First-principles data

CaAg3Au2 (Imm2) | LDA (remark: doubtful: it includes the strain energy of another functional's geometry) | enthalpy of mixing ΔH_mix from the F-43m end members CaAu5 and CaAg5 -45.52 meV/atom